Calculated properties

At the PBE+SOC level, wurtzite beryllium telluride (+1.5% uniaxial strain along [11-20], other dimensions held) shows a strain energy of 2.889 meV per atom and an axial stress under uniaxial loading (tensile positive) of 2.537 GPa.
According to PET-OMAD-S (machine-learned potential), a two-dimensional (2D) nanosheet of ReMoSe₄ (-1% biaxial strain in its plane) has a strain energy of 2.579 meV per atom and an avg. in-plane σ2D (tension > 0) of -1.365 N/m.
According to PET-OMAD-S (machine-learned potential), CsCl-type RuSc (+1% biaxial strain in the (111) plane) has a strain energy of 1.673 meV per atom and a mean in-plane stress σ∥ (positive = tensile) of 1.711 GPa.
At the PBE+rVV10L level, cubic perovskite barium stannate (+1.5% uniaxial strain along [110], other dimensions held) shows a strain energy of 2.399 meV per atom and an axial stress under uniaxial loading (tensile positive) of 3.833 GPa.
At the GFN1-xTB (tight binding) level, zinc blende SiGe (+2.4% biaxial strain in the (110) plane, other dimensions held) shows a strain energy of 13.73 meV per atom and a mean in-plane stress σ∥ (positive = tensile) of 3.683 GPa.
According to rev-vdW-DF2, Ge4SSe3 (P21) (+2.4% uniaxial strain along [010], other dimensions held) has a strain energy of 1.274 meV per atom and an axial stress under uniaxial loading (tensile positive) of 0.857 GPa.
At the GFN1-xTB (tight binding) level, Ga₅InN₆ (Cm) (-0.5% biaxial strain in the (001) plane) shows a strain energy of 0.329 meV per atom and a mean in-plane stress σ∥ (positive = tensile) of -0.794 GPa.
At the MACE-MPA-0 (machine-learned potential) level, Pd₃Co₂Si₁₀ (I4/mmm) (+1.6% biaxial strain in the (001) plane) shows a strain energy of 2.356 meV per atom and a mean in-plane stress σ∥ (positive = tensile) of 1.634 GPa.
According to MACE-MPA-0+D3(BJ) (machine-learned potential), calcium sulfate (F-43m) (+0.5% uniaxial strain along [001]) has a strain energy of 0.014 meV per atom and an axial stress under uniaxial loading (tensile positive) of 0.035 GPa.
At the MACE-MPA-0 (machine-learned potential) level, NiCoFe (P2/m) (+1.6% uniaxial strain along [001]) shows a strain energy of 2.535 meV per atom and an axial stress under uniaxial loading (tensile positive) of 4.453 GPa.
According to DFT (LDA), Ge₃Si (P3m1) (+1.5% biaxial strain in the (0001) plane) has a strain energy of 5.759 meV per atom and a mean in-plane stress σ∥ (positive = tensile) of 2.800 GPa.
According to PET-MAD-S 1.6 (machine-learned potential), sodium nitrate (R32) (+2.25% shear strain between [1-100] and [0001]) has a strain energy of 0.072 meV per atom and a shear stress of 0.119 GPa.
At the PET-OMat-S (machine-learned potential) level, ZnMnO₃ (R32) (+1.5% biaxial strain in the (0001) plane) shows a strain energy of 4.539 meV per atom and a mean in-plane stress σ∥ (positive = tensile) of 4.611 GPa.
According to EAM (force field), W3Mo2 (Fmmm) (+1% biaxial strain in the (001) plane) has a strain energy of 4.966 meV per atom and a mean in-plane stress σ∥ (positive = tensile) of 4.940 GPa.
According to DFT-PBEsol, TiZrBa₂O₆ (P4/mmm) (+1% biaxial strain in the (100) plane) has a strain energy of 2.765 meV per atom and a mean in-plane stress σ∥ (positive = tensile) of 3.325 GPa.
At the vdW-DF-cx level, cubic BaZrO3 (Pm-3m) (-1.6% uniaxial strain along [110]) shows a strain energy of 2.828 meV per atom and an axial stress under uniaxial loading (tensile positive) of -3.878 GPa.
At the DFT-PBEsol level, a two-dimensional (2D) nanosheet of nickel dioxide (+3% biaxial strain in its plane) shows a strain energy of 22.07 meV per atom and an avg. in-plane σ2D (tension > 0) of 5.069 N/m.
At the MACE-MPA-0 (machine-learned potential) level, cobalt (Fm-3m) (+1% biaxial strain in the (110) plane, other dimensions held) shows a strain energy of 3.175 meV per atom and a mean in-plane stress σ∥ (positive = tensile) of 4.505 GPa.
According to GFN1-xTB (tight binding), Ga₅InP₆ (Cm) (+3% biaxial strain in the (001) plane) has a strain energy of 13.44 meV per atom and a mean in-plane stress σ∥ (positive = tensile) of 3.053 GPa.
At the DFT (LDA) level, AlGa₃As₄ (P3m1) (+3.6% uniaxial strain along [0001]) shows a strain energy of 12.91 meV per atom and an axial stress under uniaxial loading (tensile positive) of 5.094 GPa.
At the DFT (LDA) level, VMo₃S₇Se (P3m1) (-1.5% biaxial strain in the (0001) plane) (remark: doubtful) shows a strain energy of 6.961 meV per atom and a mean in-plane stress σ∥ (positive = tensile) of -4.402 GPa.
At the PET-MAD-S 1.6 (machine-learned potential) level, Hf4ZrN5 (R-3m) (-1.5% biaxial strain in the (0001) plane, other dimensions held) shows a strain energy of 8.699 meV per atom and a mean in-plane stress σ∥ (positive = tensile) of -8.163 GPa.
According to DFT-PBEsol, RuTiO₃ (R3c) (+2% uniaxial strain along [0001], other dimensions held) has a strain energy of 4.787 meV per atom and an axial stress under uniaxial loading (tensile positive) of 7.885 GPa.
According to PET-OMat-S (machine-learned potential), rock salt zinc oxide (-1.6% biaxial strain in the (001) plane) has a strain energy of 2.979 meV per atom and a mean in-plane stress σ∥ (positive = tensile) of -3.059 GPa.